Simulation summary

Ba2Ga3Si [P-6m2] by PBEsol => DOS within ~0.2 eV of EF 0.681 states/eV per atom, Hill-averaged shear modulus GH 33.12 GPa, polycrystalline Young's modulus (Hill) 80.18 GPa, elastic stiffness constant C11 96.58 GPa, elastic stiffness constant C12 31.12 GPa, elastic stiffness constant C13 21.36 GPa
Pt₈Ag [P3̄1m, #162], (0001) face, 20.4-Å-thick slab by HSE06 => DOS within ~0.2 eV of EF 1.031 states/eV per atom